formula; symmetry; case; theory; ΔH_f [eV per atom]
HfLuN₂; P4/mmm; NM calculation; DFT (r2SCAN); -1.99
MnGeO₄; P2₁/c; -; DFT (r2SCAN); -1.91
Be₃SeS₂; Cmc2₁; -; hybrid DFT (HSE06); -1.10
MoVLiN₃; P6₃mc; -; DFT (r2SCAN); -0.90
Ge3SbTe2; P-3m1; -; r²SCAN+rVV10; 0.07
VAl₂BaO₆; Cmc2₁; -; r²SCAN+U; -3.07
Pd₆SiSe₂; P6̄2m; -; DFT (PBEsol); -0.44
ZnBe2Te3; P63mc; -; DFT (r2SCAN); -0.47
Th₄Ga₃Pd₁₁La₂O₁₀; P4mm; -; DFT (r2SCAN); -2.28
Be₄PdB; R3m; -; DFT (r2SCAN); -0.16
Al; I-43m; no spin; DFT (r2SCAN); 0.07
WSeS; P6̄; -; r²SCAN+rVV10; -0.74